{"compound": "IrPd3Al4", "space_group": "R3, #146", "system": "Si dopant on an Al site (Si_Al) (next to 6 Al, 2 Ir and 5 Pd), 1 of 16 replaced", "method": "r2SCAN meta-GGA", "density of states within about 0.4 eV of the Fermi level [states/eV per atom]": 0.344}
{"compound": "Mg2YPd4Zn", "space_group": "R-3m, #166", "system": "neutral Zn vacancy (V_Zn), 32-atom supercell", "method": "DFT (PBEsol)", "density of states within about 0.4 eV of the Fermi level [states/eV per atom]": 0.428}